Simulation summary

- OH-terminated α-cristobalite SiO2(101) with 4.9 single Si-OH groups per nm², gain peak (mostly the O-H stretch of weakly hydrogen-bonded OH bonded to Si) in the infrared difference spectrum (after less before, reacting groups only, field normal to the surface, 20 cm-1 line width) of the step O-SiMe3* + AlMe2(OiPr) → O-AlMe(OiPr)* + SiMe4 (earlier: SiMe3(NMe2) binds at O-H and loses NMe2 as HNMe2), simulation cell of 1.6 nm²: r2SCAN+rVV10 (remark: not checked against measurements; the product may have lower forms) increase in I_IR per cell, reported as one line of the same peak amplitude 18 km/mol